DFT results

Within r2SCAN+rVV10, the (11-23) face of ordered Mg0.8Zn0.2Se in R3m, no. 160 is found to have a surface energy γ of 0.73 J m⁻².
The (101) face of Cs2RuO4 in Pnma, no. 62 was studied in DFT (r2SCAN), where its surface energy γ equals 0.23 J m⁻².
The (012) face of Rh2InSi in Pmmn, no. 59 was studied in DFT (r2SCAN), where its surface energy γ equals 1.48 J m⁻².
The (001) surface of epsilon1-Cu3Ge in Pmmn was studied in DFT (r2SCAN), where its surface energy γ equals 1.04 J m⁻².
Within DFT (r2SCAN), the (001) surface of Na2Te2O7 in Imma (remark: may be polar) is found to have a surface energy γ of 1.12 J m⁻².
The (001) face of PtS-type PtO was studied in r2SCAN+rVV10, where its surface energy γ equals 1.41 J m⁻².
Within DFT (r2SCAN), the (110) surface of Cr3GaN in P-4m2 is found to have a surface energy γ of 1.88 J m⁻².
The (112) face of MgGa2SnN4 in I-42m, no. 121 was studied in DFT (r2SCAN) (remark: may be polar), where its surface energy γ equals 2.05 J m⁻².